| formula | space group | theory | Ag a-axis RMS displacement at 298 K [Å] | r.m.s. amplitude of vibration of silver parallel to the b axis at 298 K [Å] | 298 K rms displacement ⟨u_c²⟩^(1/2) of silver atoms [Å] | Sr a-axis RMS displacement at 298 K [Å] | r.m.s. amplitude of vibration of strontium parallel to the b axis at 298 K [Å] | 298 K rms displacement ⟨u_c²⟩^(1/2) of strontium atoms [Å] |
|---|---|---|---|---|---|---|---|---|
| SrAg2SnSe2S2 | C2 | r2SCAN+rVV10 | 0.166 | 0.161 | 0.134 | 0.144 | 0.143 | 0.154 |